| crystal | space group | system | theory | result |
|---|---|---|---|---|
| TaMo5 | P-1 | - | PBEsol+DMFT | maximum PM-phase persistent d-shell moment 0.070 μB; maximum equal-time d-shell moment 1.748 μB; quasiparticle mass renormalisation 1.082 |
| MgSc2Pd3 | #123 | +3.6% uniaxial strain along [110] | PBEsol+DMFT | maximum PM-phase persistent d-shell moment 0.013 μB; maximum equal-time d-shell moment 0.733 μB; quasiparticle mass renormalisation 1.005 |
| Be5Ti | #191 | - | PBEsol+DMFT | maximum PM-phase persistent d-shell moment 0.213 μB; maximum equal-time d-shell moment 1.745 μB; quasiparticle mass renormalisation 1.199 |
| W2TiSiC4 | #156 | -1% biaxial strain in the (0001) plane | PBEsol+DMFT | maximum PM-phase persistent d-shell moment 0.086 μB; maximum equal-time d-shell moment 1.479 μB; quasiparticle mass renormalisation 1.016 |
| NbAu | #51 | - | PBEsol+DMFT | maximum PM-phase persistent d-shell moment 0.132 μB; maximum equal-time d-shell moment 1.759 μB; quasiparticle mass renormalisation 1.132 |
| CrAlS3 | #36 | on the lattice of CrAlSe3 | PBEsol+DMFT | maximum PM-phase persistent d-shell moment 3.210 μB; maximum equal-time d-shell moment 3.401 μB |
| chromium disulfide (CrS2) | #164 | - | PBEsol+DMFT | maximum PM-phase persistent d-shell moment 2.376 μB; maximum equal-time d-shell moment 2.840 μB |
| Hf2TiSe3Te3 | #156 | at 1 GPa | PBEsol+DMFT | maximum PM-phase persistent d-shell moment 0.104 μB; maximum equal-time d-shell moment 1.531 μB; quasiparticle mass renormalisation 1.088 |